We ran HISS on H at an interstitial site in amorphous In-Si oxide (In:Si = 5:1 at. ratio) (remark: a learned potential made the glass; not checked against measurements; some of its traps are shallow in r2SCAN, and may ionise in a larger cell) and found that its SD over sites of E(OH beside 2 trapped e⁻) − E(hydride) at q = -1 is 0.42 eV.